Calculated properties

zinc blende ZnS, Sn$_{\mathrm{S}}$ by r2SCAN -> nearest-neighbour Sn–S distance, charge state +4 2.62 Å, Sn off-site displacement, q = +4 1.55 Å, nearest-neighbour Sn–Zn distance, charge state -2 2.39 Å, Sn off-site displacement, q = -2 0.05 Å